Q: What does r²SCAN give for Pb at the Ta position in Ta2NbN3 in P63/mmc (1 in 16)?
A: The energy of substitution is 6.45 eV.

Q: What does SevenNet-l3i5 (machine-learned potential) give for Sc at the Nb position in A15 Nb3Te (1 in 24)?
A: The energy of substitution is -0.40 eV.

Task: estimate the PET-OMAD-S (machine-learned potential) result for In at the Sb position in Ca2Pd6Sb3 in P31m (1 in 9).
Answer: energy of substitution 0.64 eV

Task: estimate the r²SCAN+rVV10 result for Pb substituting for Ga in Co3GaAl2 in P4/mmm (1 in 4) (remark: doubtful: it includes the strain energy of another functional's geometry).
Answer: energy of substitution 2.88 eV

Task: estimate the N12 result for Pb substituting for Ge (next to 3 S and 3 Te) in SnGe2STe2 in P3m1 (1 in 8).
Answer: energy of substitution -0.38 eV

Task: estimate the r²SCAN result for Pt at the Co position (next to 6 Co, 3 Cu and 5 Ti) in Ti3Co4Cu in R-3m (1 in 16) (remark: doubtful: the cells may be in different spin or electronic states, so their differences needn't come from the stated change).
Answer: energy of substitution -2.80 eV

Q: What does r²SCAN give for Mg at the Zn position in Sc3ZnN2 in P63/mmc (1 in 8)?
A: The energy of substitution is 0.46 eV.

Task: estimate the MACE-MPA-0+D3(BJ) (machine-learned potential) result for Pd at the Cd position in B1 cadmium sulfide (1 in 27).
Answer: energy of substitution 1.31 eV

Q: What does PET-OMat-S+D3(BJ) (machine-learned potential) give for Na at the Sr position in LiSrBi in Pnma (1 in 8)?
A: The energy of substitution is 1.26 eV.

Task: estimate the r²SCAN+SOC result for Nb at the Sc position in ScPtGa in P-6m2 (1 in 12) (remark: doubtful: it includes the strain energy of another functional's geometry).
Answer: energy of substitution 1.30 eV

Task: estimate the HSE result for Pb substituting for V in A15 V3Ir in Pm-3n (1 in 24) (remark: doubtful: it includes the strain energy of another functional's geometry).
Answer: energy of substitution 2.99 eV

Task: estimate the GGA-PBEsol result for Cd at the In position in ordered In0.5Ga0.5P in R-3m (1 in 8).
Answer: energy of substitution 0.41 eV